Formula  Case  Theory  Remark  Result
amorphous indium-gallium oxide (1:5 In:Ga)  O atom (neighbours Ga at 1.84 Å (which has 4 O), Ga at 1.90 Å (5 O), In at 2.15 Å (5 O)), pristine, quenched model 8, 1 eV broadening, energies calibrated against the measured ZnO peak  r²SCAN with a full core hole  not checked against measurements; a learned potential made the glass  σ_peak (O K-edge absorption, 1st of 4 peaks) 1.04 Mb; absolute height of the 2nd of 4 peaks in the oxygen K-edge absorption spectrum 0.67 Mb; maximum cross-section of the 3rd of 4 peaks in the O K-edge absorption spectrum 0.82 Mb; O K-edge absorption cross section at the 4th of 4 peaks 0.53 Mb
amorphous InGaZnO4 of low density (5.53 g/cm³)  O atom (neighbours Ga at 1.81 Å (which has 4 O), In at 2.11 Å (6 O), In at 2.34 Å (5 O); 3.36 Å from the defect) at an O vacancy (charge +2; the missing O was bonded to 1 Ga and 2 Zn; nearest metals Zn at 2.3 Å, Ga at 2.3 Å, Ga at 3.0 Å, Zn at 3.2 Å and Ga at 3.8 Å), 1 eV broadening, energy scale calibrated to ZnO's measured peak  r²SCAN with half a core hole  not checked against measurements; a learned potential made the glass; includes a lasting rearrangement of the glass  σ_peak (O K-edge absorption, 1st of 3 peaks) 1.11 Mb; absolute height of the 2nd of 3 peaks in the oxygen K-edge absorption spectrum 0.83 Mb; maximum cross-section of the 3rd of 3 peaks in the O K-edge absorption spectrum 0.48 Mb
amorphous Ga-Zn oxide (Ga:Zn = 1:5)  O atom (of a hydroxyl; neighbours Zn at 1.97 Å (which has 4 O), Zn at 1.98 Å (4 O), Zn at 2.46 Å (5 O); H at 0.971 Å; 0.97 Å from the defect) at interstitial H (charge +1; as a hydroxyl; nearest metals Zn at 2.3 Å, Zn at 2.3 Å, Zn at 2.5 Å, Zn at 2.6 Å and Zn at 2.6 Å), 1 eV broadening, energy scale calibrated to ZnO's measured peak  LAK with a full core hole on r²SCAN geometries  not checked against measurements; a learned potential made the glass  σ_peak (O K-edge absorption, 1st of 2 peaks) 1.35 Mb; absolute height of the 2nd of 2 peaks in the oxygen K-edge absorption spectrum 0.43 Mb